Computed values

Crystal	Symmetry	System	Theory	Remark	Result
In1 Sc1 Y1 Zn1	No. 216	neutral antisite Y on the Zn sublattice, calculated in a cell of 32 atoms	r2SCAN+SOC	-	density of states within about 0.4 eV of the Fermi energy 0.820 states/eV per atom
Sr5Au2Sn5	C2/m	-	SOGGA11	-	density of states within about 0.4 eV of the Fermi energy 0.524 states/eV per atom
Ir1 Sn1 Zr1	No. 190	Mn substituting for Ir (10-fold site), substitution level 1/12	GGA-PBEsol	-	density of states within about 0.4 eV of the Fermi energy 0.435 states/eV per atom
Al2 Hf1 O9 Sr3	No. 164	neutral O vacancy (next to 1 Al and 1 Hf), calculated in a cell of 45 atoms	BEEF-vdW	-	density of states within about 0.4 eV of the Fermi energy 0.455 states/eV per atom
Sr3Mg2	P4/mmm	-	GGA-PBEsol	-	density of states within about 0.4 eV of the Fermi energy 1.006 states/eV per atom
Ir1 Si7 Y4	No. 63	distant dopant pair	r2SCAN+rVV10	doubtful	density of states within about 0.4 eV of the Fermi energy 0.324 states/eV per atom
Hf4SiC2	P21/m	-	GGA-PBEsol	-	density of states within about 0.4 eV of the Fermi energy 0.404 states/eV per atom
Co1 Ga1 Nb1 Rh1	No. 119	Sn substituting for Ga, Sn doping level: 20%	r²SCAN	-	density of states within about 0.4 eV of the Fermi energy 0.602 states/eV per atom
Co8 Sc3 Zr1	No. 160	-	GGA-PBEsol	-	density of states within about 0.4 eV of the Fermi energy 1.284 states/eV per atom
Al2 C2 Cr1 Ti3	No. 156	-	r2SCAN+SOC	-	density of states within about 0.4 eV of the Fermi energy 0.468 states/eV per atom
TiTa2Ge6	C222	-	GGA-PBEsol	-	density of states within about 0.4 eV of the Fermi energy 0.306 states/eV per atom
A15 Nb<sub>3</sub>In	-	Mo substituting for Nb, substitution level 1/24	HSE	-	density of states within about 0.4 eV of the Fermi energy 0.956 states/eV per atom
4Hc-tantalum diselenide	No. 186	Ge substituting for Se (site 2 of 4), Ge doping level: 12.5%	optB88-vdW	-	density of states within about 0.4 eV of the Fermi energy 0.624 states/eV per atom
Fe1 Pt1 Sc2	No. 225	Ni substituting for Fe, substitution level 1/8	BLYP	-	density of states within about 0.4 eV of the Fermi energy 0.538 states/eV per atom; spin polarization near the Fermi level 13.07 %
Hf1 Pd3 Te10 V1	No. 1	neutral Te vacancy (site 7 of 10), calculated in a cell of 30 atoms	DFT-LDA	-	density of states within about 0.4 eV of the Fermi energy 0.496 states/eV per atom; spin polarization near the Fermi level 14.84 %; cell spin magnetic moment 2.403 μB; max. atomic spin moment m<sub>s</sub> 1.432 μB
Ga3 Pt4 Sn1 Sr2	No. 115	Cd substituting for Sn, substitution level 1/4	HSEsol	-	density of states within about 0.4 eV of the Fermi energy 0.407 states/eV per atom
Au1 Cu5 Sn6	No. 148	In substituting for Sn, substitution level 1/12	r2SCAN+SOC	-	density of states within about 0.4 eV of the Fermi energy 0.310 states/eV per atom
Co4 Nb1 Ta1	No. 187	neutral antisite Co on the Nb sublattice, calculated in a cell of 36 atoms	TASK	-	density of states within about 0.4 eV of the Fermi energy 1.038 states/eV per atom; spin polarization near the Fermi level -34.66 %; cell spin magnetic moment 48 μB; max. atomic spin moment m<sub>s</sub> 1.843 μB
C5 Si4 W1	No. 160	neutral interstitial W, calculated in a cell of 40 atoms	GGA-PBEsol	-	density of states within about 0.4 eV of the Fermi energy 0.168 states/eV per atom
Ag1 Al1 Au4 Zn2	No. 166	neutral antisite Al on the Ag sublattice, calculated in a cell of 32 atoms	GGA-PBEsol	-	density of states within about 0.4 eV of the Fermi energy 0.259 states/eV per atom
Co1 Zn1 Zr1	No. 157	Mn substituting for Co (9-fold site), substitution level 1/9	HSE	-	density of states within about 0.4 eV of the Fermi energy 0.570 states/eV per atom
YPd2Sb	P63/mmc	neutral Sb vacancy, 32-atom cell	GGA-PBEsol	-	density of states within about 0.4 eV of the Fermi energy 0.556 states/eV per atom
Cu3Au-type TaIr<sub>3</sub>	-	Cu substituting for Ir, substitution level 1/24	GGA-PBEsol	-	density of states within about 0.4 eV of the Fermi energy 0.410 states/eV per atom
Sc4FeCo3	I4/mmm	-	r²SCAN	-	density of states within about 0.4 eV of the Fermi energy 0.532 states/eV per atom
Cl1 Cs2 I5 Nb1	No. 107	neutral Cl vacancy, calculated in a cell of 36 atoms	GGA-PBEsol	-	density of states within about 0.4 eV of the Fermi energy 0.787 states/eV per atom
A15 Nb3Sn	Pm-3n	Au substituting for Sn, 1 in 8	GGA-PBEsol	-	density of states within about 0.4 eV of the Fermi energy 1.131 states/eV per atom
C4 Co1 Ru1 Sc2	No. 115	-	GGA-PBEsol	-	density of states within about 0.4 eV of the Fermi energy 0.484 states/eV per atom; ΔH<sub>mix</sub> relative to ScRuC<sub>2</sub> (P4/nmm) and ScCoC<sub>2</sub> (P4/nmm) -8.638 meV atom⁻¹
Al4 Hf1 Ti1	No. 216	neutral Ti vacancy, calculated in a cell of 48 atoms	r2SCAN+SOC	-	density of states within about 0.4 eV of the Fermi energy 0.375 states/eV per atom
Cu5 Ge1 Pt4	No. 2	neutral Pt vacancy (next to 8 Cu, 1 Ge and 3 Pt), calculated in a cell of 30 atoms	optB88-vdW	-	density of states within about 0.4 eV of the Fermi energy 0.348 states/eV per atom
Ge1 Sn1	No. 115	Sb substituting for Ge (next to 2 Ge and 2 Sn), substitution level 1/16	r²SCAN	-	density of states within about 0.4 eV of the Fermi energy 0.137 states/eV per atom
C1 N1 Ta2	No. 164	P substituting for N, substitution level 1/8	MGGAC	-	density of states within about 0.4 eV of the Fermi energy 0.401 states/eV per atom
Bi1 In2 Pt9	No. 123	Sb substituting for Bi, substitution level 1/4	GGA-PBEsol	-	density of states within about 0.4 eV of the Fermi energy 0.493 states/eV per atom